DFT results

compound & system & method & remark & ΔE$_{rem}$ (minimum over sites found, any ligands supplied by the surface) [eV] \\
\hline
initially bare Si(100), with buckled dimers (p(2×2)), after adsorbing 8.5 Cl per nm² & removal of one surface atom as SiCl4(g), 1.18 nm² cell & rev-vdW-DF2//r²SCAN+rVV10 & not checked against measurements; a rebuilt layer, which a real surface needn't reach; an upper bound & 1.99 \\